First-principles data

At the transition-state theory on optB88-vdW//r²SCAN+rVV10 level, the reaction [C2H5O]* + MoOCl4 → Cl* + [C2H5O]MoOCl3 at a full inhibitor layer of ethanol (bound by EtOH + OH* → C2H5O* + H2O; 3.4 per nm²) on amorphous SiO2 with 4.1×10¹⁴ OH/cm² (1.45 nm² cell, gas at 10 Pa) (remark: not checked against measurements; an unconfirmed saddle; one patch of a glass that a learned potential made; the slab has a lower form; with estimated vibrations) shows an Arrhenius Ea of the reaction from the adsorbed state at 400 °C of 1.02 eV, a decadic logarithm of the rate coefficient in s⁻¹ for reaction out of the adsorbed state at 400 °C of 4.1, a log10(k_rev/s⁻¹) at 400 °C of 6.0 and a log10 of the reactive sticking probability at 400 °C of -7.2.